First-principles data

- an interstitial O2 molecule in amorphous InGaZnO4, charge -1, as a superoxide ion, with O bonded to In at 2.50 Å, and O bonded to Zn at 2.12 Å, Zn at 2.13 Å: r²SCAN (remark: a learned potential made the glass) O–O bond distance 1.329 angstrom, highest harmonic vibrational frequency of the defect atoms (host fixed) 1165 cm⁻¹, average Bader effective charge of the O in question -0.40 e